First-principles data

With r2SCAN+rVV10, we obtain for the clean TiN(100) surface after uptake of 2.8 O atoms/nm² (0.71 nm^2 surface supercell) (remark: a rebuilt layer, which a real surface needn't reach; from a provisional projection) a bond-averaged O-Ti ICOHP for added O atoms with Ti coordination number 1 of -11.06 eV and an avg. O-Ti bond order from ICOBI, added O on 1 Ti of 2.08.